DFT results

Q: What does r²SCAN give for a (0001)-oriented SrTa2Sb2O9 surface (R32, #155)?
A: The IP is 5.62 eV.

Q: What does r²SCAN give for the (100) surface of Ca3AlP3 (Pnma)?
A: The IP is 3.48 eV.

Task: estimate the r²SCAN+rVV10 result for a (100)-oriented MgAl2Se4 surface (I-4, #82).
Answer: IP 6.20 eV

Task: estimate the r²SCAN result for a (101)-oriented PdAlF6 surface (P-1, #2).
Answer: IP 9.03 eV

Task: estimate the r²SCAN result for a (110)-oriented Al2MoO6 surface (P4_2/mnm, #136).
Answer: IP 7.48 eV

Task: estimate the r²SCAN+U result for a (121)-oriented TlFeO3 surface (Pnma, #62).
Answer: IP 6.44 eV

Q: What does r²SCAN+rVV10 give for a (100)-oriented Cu2HfI6 surface (P2_1/c, #14)?
A: The IP is 5.70 eV.

Q: What does r²SCAN+U+rVV10 give for a (001)-oriented Na2Co5O10 surface (P-1, #2)?
A: The IP is 3.51 eV.

Task: estimate the r²SCAN result for a (010)-oriented BeGeAs2 surface (Pna2_1, #33).
Answer: IP 5.23 eV

Q: What does r²SCAN give for a (100)-oriented Y2Ti3O7S2 surface (Cmc2_1, #36)?
A: The IP is 6.94 eV.

Task: estimate the r²SCAN result for the (11-20) surface of CoAlO3 (R3c) (no spin).
Answer: IP 6.19 eV

Q: What does r²SCAN+rVV10 give for a (011)-oriented BaLaBiBeS5 surface (P2_12_12_1, #19)?
A: The IP is 4.74 eV.

Task: estimate the r²SCAN+rVV10 result for a (100)-oriented TlF3·H2O surface (C2/m, #12).
Answer: IP 8.82 eV

Task: estimate the r²SCAN result for the (10-10) surface of Ba7Nb2O12 (R32).
Answer: IP 4.01 eV

Q: What does r²SCAN give for a (001)-oriented SnSi2O5 surface (P2_1/c, #14)?
A: The IP is 5.43 eV.

Task: estimate the r²SCAN+rVV10 result for a (110)-oriented RuOsTe4 surface (P2/m, #10).
Answer: IP 4.82 eV

Task: estimate the r²SCAN+U result for a (011)-oriented BeMo2O4 surface (Pnma, #62).
Answer: IP 4.84 eV

Q: What does r²SCAN+rVV10 give for the (103) surface of Mg3Se2S (Immm)?
A: The IP is 5.61 eV.

Task: estimate the r²SCAN result for a (010)-oriented InGa3Ge2S2 surface (Pc, #7).
Answer: IP 5.19 eV

Task: estimate the r²SCAN+rVV10 result for a (010)-oriented AlPoI surface (Pmn2_1, #31).
Answer: IP 6.01 eV

Task: estimate the r²SCAN result for a (100)-oriented K2AuAs surface (Cmcm, #63).
Answer: IP 1.75 eV

Task: estimate the r²SCAN result for a (001)-oriented Mg3Zn5Pt4O16 surface (P2, #3).
Answer: IP 5.72 eV

Q: What does r²SCAN give for a (100)-oriented CuMg13HfTaMo4N20 surface (P2_1, #4)?
A: The IP is 3.90 eV.

Task: estimate the r²SCAN result for a (100)-oriented Ba2Si5N8 surface (Pmn2_1, #31).
Answer: IP 5.03 eV